DFT results

[LDA] ordered Al2Mg0.5Zn0.5O4 (F-43m): mean atomic volume = 9.1 Å3/atom
[PET-OMat-S+D3(BJ) (machine-learned potential)] ordered In0.5Ga0.5Se (P-3m1): elastic stiffness c44 = 8.70 GPa
[PBE] covellite copper(II) sulfide (P63/mmc), (0001) surface plane, film thickness 22.0 Å: surface energy = 0.55 J m-2
[PBEsol] ordered NiGe0.5Si0.5 (Pmn21), (100) surface plane, film thickness 6.7 Å: work function = 4.72 eV
[PBE0@PBE] SiO2 (silica), (110) slab, about 12 Å thick, with selenium in place of the outermost oxygen: ionization energy = 7.76 eV
[PBEsol] CoNiSi2 (P4/mmm), (110) surface, 9.8 Å film: surface energy = 1.02 J m-2
[PBE+D3(BJ)] ordered In0.5Ga0.5Se0.5Te0.5 (Cm), freestanding sheet, 3-layer-thick film (remark: doubtful): ionization energy = 4.99 eV
[optB88-vdW] GeSi5N8 (Pm), neutral N vacancy (site 2 of 8), 28-atom cell: total spin moment ms of the cell = 1 Bohr magnetons, maximum atom-resolved spin moment = 0.213 Bohr magnetons
[LDA] ordered BaZr0.5Ti0.5O3 (Fm-3m) (remark: doubtful: it includes the strain energy of another functional's geometry): E_mix (ref. BaTiO3 and BaZrO3, both Pm-3m) = -4.187 meV/atom
[EAM (force field)] Ni (Fm-3m), (311) surface, 9.4 Å film: surface energy = 1.97 J m-2; vs experiment: Ni (Fm-3m): mean surface energy = 2.28 J/m²
[PBE] CdGeSe3 (R3m), sheet, 1 layer (remark: doubtful): work function = 6.13 eV
[PBE] Mn2NiAuSb2 (R3m), (11-20) surface, 6.4 Å film: work function = 4.30 eV